Simulation summary

Crystal; Space group; Functional; Remark; Result; measured
layered perovskite TiSr2O4; -; DFT (r2SCAN); -; maximum Gamma-point phonon wavenumber with the LO-TO correction 727 cm⁻¹; -
H-phase AlTi2C; -; vdW-DF2; the same as without the splitting, since it is a metal in vdW-DF2; maximum Gamma-point phonon wavenumber with the LO-TO correction 588 cm⁻¹; -
GaAs (gallium arsenide); -; DFT (r2SCAN); -; "maximum Gamma-point phonon wavenumber with the LO-TO correction 287 cm⁻¹; ωLO(q → 0) 287 cm⁻¹"; zone-centre LO phonon = 8.8 THz, or 294 cm⁻¹ (single crystal, 298 K, intrinsic, coherent phonon reflectivity)
ZnMn2O4 (zinc manganese oxide); I4_1/amd, #141; PBE+D3; -; maximum Gamma-point phonon wavenumber with the LO-TO correction 669 cm⁻¹; -
rutile MgF2; -; r2SCAN, harmonic; -; maximum Gamma-point phonon wavenumber with the LO-TO correction 624 cm⁻¹; -
monoclinic VLaO4; -; r2SCAN+rVV10; -; maximum Gamma-point phonon wavenumber with the LO-TO correction 949 cm⁻¹; -
honeycomb IrNa2O3; -; DFT (LDA); the same as without the splitting, since it is a metal in LDA; maximum Gamma-point phonon wavenumber with the LO-TO correction 544 cm⁻¹; -
orthorhombic MnTbO3; -; DFT (PBE); -; maximum Gamma-point phonon wavenumber with the LO-TO correction 656 cm⁻¹; -
BiMnO3; C2/c; r2SCAN+D4; the same as without the splitting, since it is a metal in r²SCAN+D4; maximum Gamma-point phonon wavenumber with the LO-TO correction 555 cm⁻¹; -
Nd2Zr2O7 (neodymium zirconium oxide); Fd-3m, #227; DFT (r2SCAN); -; maximum Gamma-point phonon wavenumber with the LO-TO correction 752 cm⁻¹; -
YbTe; Fm-3m; optB88-vdW; the same as without the splitting, since it is a metal in optB88-vdW; maximum Gamma-point phonon wavenumber with the LO-TO correction 115 cm⁻¹; zone-centre LO phonon = 145 cm⁻¹ (IR)
rocksalt PbTe; Fm-3m, #225; DFT (LDA); -; "maximum Gamma-point phonon wavenumber with the LO-TO correction 114 cm⁻¹; ωLO(q → 0) 114 cm⁻¹"; zone-centre LO phonon = 114 cm⁻¹ (NaCl type, 300 K)
AlAs (aluminum arsenide); -; r2SCAN+rVV10; -; "maximum Gamma-point phonon wavenumber with the LO-TO correction 401 cm⁻¹; ωLO(q → 0) 401 cm⁻¹"; zone-centre LO phonon = 403.7 cm⁻¹ (zincblende, 300 K)
ZnSe (zinc selenide); -; PBE+D3; -; "maximum Gamma-point phonon wavenumber with the LO-TO correction 247 cm⁻¹; ωLO(q → 0) 247 cm⁻¹"; zone-centre LO phonon = 250 cm⁻¹ (300 K, Raman)
Na2Ti3O7 (sodium titanium oxide); P2_1/m, #11; revPBE+D3; -; maximum Gamma-point phonon wavenumber with the LO-TO correction 941 cm⁻¹; -
Si; -; MS2; the same as without the splitting, since it has no polar mode; maximum Gamma-point phonon wavenumber with the LO-TO correction 536 cm⁻¹; zone-centre LO phonon = 516 cm⁻¹ (298 K)
3C-SiC; F-43m, #216; PBE+D3; -; "maximum Gamma-point phonon wavenumber with the LO-TO correction 966 cm⁻¹; ωLO(q → 0) 966 cm⁻¹"; zone-centre LO phonon = 972 cm⁻¹ (3C, bulk value)
ZnO (zinc oxide); -; HSE06+D3; -; maximum Gamma-point phonon wavenumber with the LO-TO correction 601 cm⁻¹; zone-centre LO phonon = 574 cm⁻¹ (wurtzite, A1, bulk, Raman)
spinel Cr2ZnO4; -; r2SCAN+rVV10; with HSE06's ε∞; maximum Gamma-point phonon wavenumber with the LO-TO correction 723 cm⁻¹; -
diamond (C); -; LAK; the same as without the splitting, since it has no polar mode; maximum Gamma-point phonon wavenumber with the LO-TO correction 1342 cm⁻¹; zone-centre LO phonon = 1332 cm⁻¹ (diamond)
orthorhombic Sb2Se3; -; DFT (LDA); -; maximum Gamma-point phonon wavenumber with the LO-TO correction 214 cm⁻¹; -
spinel Cr2HgS4; -; r2SCAN+rVV10; with HSE06's ε∞; maximum Gamma-point phonon wavenumber with the LO-TO correction 389 cm⁻¹; -
gray tin (Sn); -; PET-OMat, harmonic, on a structure that the potential relaxed and DFT didn't; the same as without the splitting, since it has no polar mode; maximum Gamma-point phonon wavenumber with the LO-TO correction 178 cm⁻¹; zone-centre LO phonon = 6 THz (α, 90 K, inelastic neutron scattering)
KTaO3 (potassium tantalum oxide); Pm-3m, #221; r2SCAN+D4; -; maximum Gamma-point phonon wavenumber with the LO-TO correction 803 cm⁻¹; -
rocksalt MgS; Fm-3m, #225; DFT (PBEsol); -; "maximum Gamma-point phonon wavenumber with the LO-TO correction 397 cm⁻¹; ωLO(q → 0) 397 cm⁻¹"; zone-centre LO phonon = 430 cm⁻¹ (NaCl type)
BiAgCs2Br6 double perovskite; -; B3LYP; -; maximum Gamma-point phonon wavenumber with the LO-TO correction 162 cm⁻¹; -
chalcopyrite-type ZnGeP2; -; r2SCAN+rVV10; -; maximum Gamma-point phonon wavenumber with the LO-TO correction 406 cm⁻¹; -
cubic SrF2; Fm-3m, #225; DFT (r2SCAN); -; "maximum Gamma-point phonon wavenumber with the LO-TO correction 388 cm⁻¹; ωLO(q → 0) 388 cm⁻¹"; zone-centre LO phonon = 382 cm⁻¹ (fluorite, 298 K)
rocksalt NaBr; -; HSEsol; -; "maximum Gamma-point phonon wavenumber with the LO-TO correction 208 cm⁻¹; ωLO(q → 0) 208 cm⁻¹"; zone-centre LO phonon = 209 cm⁻¹ (infrared reflectivity oscillator fit)
B2 CsBr; -; HSE06+D3; -; "maximum Gamma-point phonon wavenumber with the LO-TO correction 116 cm⁻¹; ωLO(q → 0) 116 cm⁻¹"; zone-centre LO phonon = 112 cm⁻¹ (infrared reflectivity oscillator fit)
tetragonal KHF2; -; r2SCANh; -; maximum Gamma-point phonon wavenumber with the LO-TO correction 1694 cm⁻¹; -